Compound  Space group  System  Method  Result
TiZrVTe<sub>6</sub>  Cm  +0.8% biaxial strain in the (001) plane  PBEsol+DMFT  largest lasting moment of a d shell in the paramagnet 1.830 μB; largest instantaneous moment of a d shell 2.437 μB; mass enhancement of the quasiparticles 2.515
La3Ni2S6  I4/mmm  +1.2% biaxial strain in the (001) plane  PBEsol+DMFT  largest lasting moment of a d shell in the paramagnet 0.538 μB; largest instantaneous moment of a d shell 1.071 μB; mass enhancement of the quasiparticles 2.915
SrIrNi  Imma  -  PBEsol+DMFT  largest lasting moment of a d shell in the paramagnet 0.177 μB; largest instantaneous moment of a d shell 0.982 μB; mass enhancement of the quasiparticles 1.445
IrRh<sub>6</sub>In  P4/mmm  +1.5% uniaxial strain along [001]  PBEsol+DMFT  largest lasting moment of a d shell in the paramagnet 0.117 μB; largest instantaneous moment of a d shell 1.316 μB; mass enhancement of the quasiparticles 1.170
NbCo<sub>2</sub>NiSi<sub>5</sub>  P3m1  +0.5% uniaxial strain along [1-100]  PBEsol+DMFT  largest lasting moment of a d shell in the paramagnet 0.051 μB; largest instantaneous moment of a d shell 1.723 μB; mass enhancement of the quasiparticles 1.093
Pt3Ni  P4/mmm  +1.6% uniaxial strain along [001], other dimensions held  PBEsol+DMFT  largest lasting moment of a d shell in the paramagnet 0.363 μB; largest instantaneous moment of a d shell 1.068 μB; mass enhancement of the quasiparticles 1.325
MoNi<sub>5</sub>  Cmmm  -  PBEsol+DMFT  largest lasting moment of a d shell in the paramagnet 0.114 μB; largest instantaneous moment of a d shell 1.781 μB; mass enhancement of the quasiparticles 1.467
MnFe<sub>3</sub>Co<sub>3</sub>Pt  Pmm2  -  PBEsol+DMFT  largest lasting moment of a d shell in the paramagnet 3.285 μB; largest instantaneous moment of a d shell 3.518 μB